Calculations on As1 Ga1 In1 P1 in No. 24 with r2SCAN+rVV10 yield an incompressibility of 73 GPa.
With r2SCAN+rVV10, we obtain for Cd1 Ga4 Sb4 Se1 in No. 160 an incompressibility of 55 GPa.
Calculations on Cu4HgIn in F-43m with DFT (r2SCAN) yield an incompressibility of 115 GPa.
With DFT (r2SCAN), we obtain for Er1 Ge2 Ir1 in No. 71 an incompressibility of 138 GPa.